With GGA-PBEsol, we obtain for V substituting for Ti (next to 4 C and 2 N) in Ti4C3N (space group Pm-3m) (1 in 16) a lattice parameter a of 4.260 Å, an average distance from the impurity site to the 6 nearest atoms of 2.110 Å and an atomic volume change ΔΩ/Ω0 of -0.743 %. Calculations on a neutral B vacancy (site 2 of 2) in BN (space group P-6m2) (48-atom cell) with rVV10 yield a total spin magnetic moment of the cell of 3 Bohr magnetons and a maximum site-projected spin moment of 0.405 Bohr magnetons. Calculations on rhombohedral Sc3AlO6 (space group R3, No. 146) with GGA-PBEsol yield a volume per atom of 10.7 A^3/atom. Calculations on rhombohedral In2GaAl2As5 (11-20) (space group R3m, No. 160) (4.1 Å slab) with PET-MAD-S 1.6 (machine-learned potential) yield a surface energy γ of 0.55 J/m². With GGA-PBE, we obtain for an isolated sheet of Be3ZnSi4C4S4 (remark: doubtful: the cell and its end members may not have kept one structure) an E_mix (reference: BeSiCS and ZnSiCS sheets of the same type) of -2.629 meV/atom. With LDA, we obtain for VOBr (space group Pmmn) a N(E) within ~0.2 eV of EF of 0.820 states/eV per atom, an electron spin polarization in an energy window around EF of 100 % and a maximum site-projected spin moment of 2.108 Bohr magnetons. With r²SCAN, we obtain for rock-salt ScN (001) (space group Fm-3m, No. 225) (9.0 Å slab) a calculated band gap Eg of 0.45 eV. As measured, bulk ScN (Fm-3m) has a band gap of 0.9 eV. Calculations on a C-on-N substitution in tetragonal TiN (space group I4/mmm, No. 139) (25% C doping, -0.75% biaxial strain in the (001) plane) with GGA-PBEsol yield a N(E) within ~0.4 eV of EF of 0.335 states/eV per atom. Calculations on a neutral As-on-Ga antisite defect in zinc-blende GaAs (space group F-43m, No. 216) (32-atom supercell, Ga-rich conditions) with WC yield a defect formation enthalpy ΔHf of 2.65 eV. With SCAN, we obtain for As substituting for Si (6-fold site) in IrNi3Ge2Si2 (space group Pm) (25% As) a N(E) within ~0.4 eV of EF of 0.321 states/eV per atom. Calculations on tetragonal Ga2AlP2Sb (100) (space group I-4m2, No. 119) (6.1 Å slab) with GGA-PBEsol yield a calculated band gap Eg of 0.00 eV. With HSE06@PBE, we obtain for the (100) surface of beta-Ga2O3 (space group C2/m) (17.9 Å film) an ionization potential (IP) of 8.39 eV. With GGA-PBEsol, we obtain for a neutral missing N atom in tetragonal Ti2Mo2CN (space group I-4m2, No. 119) (30-atom supercell, referenced to the pure elements) a defect formation enthalpy ΔHf of 3.45 eV. With r²SCAN, we obtain for hexagonal MgS (10-10) (space group P63mc, No. 186) (10.5 Å slab) an ionization potential (IP) of 4.48 eV. With LDA, we obtain for Ni2GeSi (space group Pmm2) a ΔEf of -0.31 eV per atom. Calculations on chalcopyrite AgGaSe2 (110) (4.2 Å slab) with LDA yield a surface energy γ of 0.40 J/m². Calculations on Ge substituting for P (site 3 of 3) in alpha-Zn3P2 (space group P42/nmc) (1 in 16) with GGA-PBEsol yield a calculated occupied-unoccupied gap of 0.000 eV. With SevenNet-l3i5 (machine-learned potential), we obtain for the (100) surface of BaCa2As2 (space group Cmc21) (6.9 Å film) a surface energy γ of 0.59 J/m². With GGA-PBEsol, we obtain for trigonal CaMg2Sb2 (0001) (space group P-3m1, No. 164) (14.9 Å slab) a nearest-neighbor distance averaged over all atoms of 2.882 Å, a slab thickness d between the centres of the outermost atoms of 12.50 Å and a shortest interatomic distance of 2.751 Å. With LDA, we obtain for orthorhombic Cs2PbO3 (space group Cmcm, No. 63) (remark: doubtful: it includes the strain energy of another functional's geometry) a ΔEf of -1.53 eV per atom. With PET-OMat-S (machine-learned potential), we obtain for trigonal Ge7C (11-20) (space group P3m1, No. 156) (5.7 Å slab) a surface energy γ of 0.46 J/m². With GGA-PBEsol, we obtain for N substituting for O (next to 1 Ge and 2 Si) in GeSiO4 (space group Cmmm) (1 in 16) a ΔE_sub of 4.46 eV. With GGA-PBEsol, we obtain for tetragonal CuBiOTe (100) (space group P4/nmm, No. 129) (6.0 Å slab) (remark: doubtful) a work function φ of 3.64 eV. With GGA-PBE, we obtain for monoclinic In3GaP3As (space group Pm, No. 6) an energy of mixing ΔE_mix (reference states: In4P3As and Ga4P3As, both in space group Amm2) of 22.07 meV/atom.